Computed values

the gas-phase protolysis RuF5 + HN(CH3)2 → Ru(N(CH3)2)F4 + HF by PW6B95-D3(BJ)//ωB97X-D3(BJ) (remark: the same calculation in ωB97M-V missed its lab check on activation energies) -> ΔH_act at 298 K (quartet PES, separated reactants as zero) -105.2 kJ mol⁻¹
homogeneous gas-phase protolytic reaction between SiBr4 and (CH3)3CNH2 producing SiBr3NHC(CH3)3 and HBr by ωB97M-V//ωB97X-D3(BJ) (remark: this method missed its lab check on activation energies) -> singlet TS enthalpy relative to isolated reactants (T = 298 K) 33.4 kJ mol⁻¹
the gas-phase protolysis W(OH)3F3 + H2O → W(OH)4F2 + HF by PBE0-D3(BJ)//ωB97X-D3(BJ) (remark: the same calculation in ωB97M-V missed its lab check on activation energies) -> singlet TS enthalpy relative to isolated reactants (T = 298 K) 56.0 kJ mol⁻¹
gas-phase ligand exchange Rh(acac)(cod) + SiH2I2 → Rh(cod)I + SiH2IOC(CH3)(CHC(CH3)(O)), acac: acetylacetonate, cod: 1,5-cyclooctadiene by PW6B95-D3(BJ)//ωB97X-D3(BJ) (remark: not checked against measurements) -> singlet TS enthalpy relative to isolated reactants (T = 298 K) 33.6 kJ mol⁻¹